formula & space group & system & method & result & experiment \\
\hline
(001) tetragonal GaP surface & P4$_2$/mnm, #136 & thickness t = 3.8 Å & DFT-HSE06 & computed smallest direct gap 3.074 eV & bulk GaP (zincblende, F-43m): smallest direct gap 2.78 eV (300 K) \\
tetragonal In$_5$S$_8$ & I-4m2, #119 & neutral point defect $\mathrm{V_{S}}$ (4-fold site), 26-atom supercell, S-rich conditions & DFT-PBEsol & formation energy -0.90 eV & - \\